Calculated properties

## ScInS2 [P63/mmc], (11-20) surface, 7.3 Å film
HSE06 results
EA: 2.8 eV

## InP [No. 136], (001) facet, 6.2 Å thin film
WC results
EA: 4.6 eV
experiment: InP (F-43m): electron affinity 4.4 eV (300 K)

## GdCuO2, (11-20) film, ~7 Å thick, indexed on the ordered crystal's axes, outermost Gd replaced by Ga
HSE06 results
EA: 3.1 eV

## MgI2 [No. 156], sheet, 4-layer slab
GAM results
EA: 2.7 eV

## half-Heusler ThRhSb, (110) facet, 9.4 Å thin film
TASK results
EA: 2.5 eV

## Cs2OsO2Cl4 [No. 139], (100) facet, 3.6 Å thin film
HISS results
EA: 3.2 eV

## BaYAgSe3 [Cmcm], (110) surface, 12.1 Å film
vdW-DF3-opt2 results
EA: 3.4 eV

## ordered W0.5Mo0.5S1.5Se0.5 [No. 31], sheet, 1 layer thick
r2SCAN+rVV10 results
remark: doubtful
EA: 4.2 eV

## CdSn2O2Br2 [No. 12], sheet, 3-layer slab
LDA results
EA: 4.1 eV

## Ba5Bi2O2 [No. 12], (001) facet, 15.5 Å thin film
r2SCAN+D3(BJ)-ATM results
EA: 1.6 eV

## Ba2AgAuAs2 [No. 187], (11-20) facet, 4.5 Å thin film
PBEsol results
EA: 2.6 eV

## AlBAs2 [R3m], (11-20) surface, 7.3 Å film
r2SCAN results
EA: 4.3 eV